Formula  Space group  Case  Functional  Remark  Result
CoPt2Ni9  P4/mmm  -  EAM (force field)  -  mean atomic volume 11 Å³ per atom
SnTaSr$_2$O$_6$  P4/mmm, no. 123  under an applied pressure of 4.5 GPa  DFT (PBE)  doubtful  d$_{min}$(O–first shell) 1.958 angstrom; maximum first-shell O–neighbour separation r$_{max}$ 2.155 angstrom